Simulation summary

crystal & space group & case & theory & result \\
\hline
La$_2$IrRhP$_2$O$_2$ & P$\bar{4}$m2 & - & PBEsol & density of states within about 0.4 eV of the Fermi level 0.436 states/eV per atom \\
ordered Hf$_{0.5}$Ti$_{0.5}$As$_{0.5}$P$_{0.5}$ & P6$_3$mc & neutral As monovacancy, 32-site supercell & r2SCAN & mean outward shift of the defect site's first shell of neighbours 0.074 Å; largest shift of a host atom 0.141 Å \\